Q: What does HSE06 give for LiIn2AsSe2 (No. 119)?
A: The calculated band gap is 1.4 eV.